interstitial oxygen in the asymmetric (-5 -3 4)/(-3 2 1) boundary with 31° misorientation in θ-phase CuAl2, site ranked 29 of 88 from the most stable by a learned potential, 0.91 solute atoms per nm² by r2SCAN (remark: not checked against measurements) → segregation energy from its most stable site in bulk CuAl2 (negative if bound) 0.81 eV